{"compound": "hexagonal Ta5As6", "space_group": "P63/mcm", "method": "DFT-PBE", "density of electronic states g(E) within roughly 0.4 eV on either side of the Fermi level [states/eV per atom]": 0.465}
{"compound": "orthorhombic Ti3NbO8", "space_group": "Immm", "method": "DFT-PBE", "remark": "doubtful", "density of electronic states g(E) within roughly 0.4 eV on either side of the Fermi level [states/eV per atom]": 0.360}